When CO2 (space group #136) is calculated with GGA-PBEsol (remark: doubtful: it includes the strain energy of another functional's geometry), the formation energy is -1.31 eV per atom. We ran HSE on Cs2LuScS4 (space group #166) and found that its bulk modulus is 47 GPa.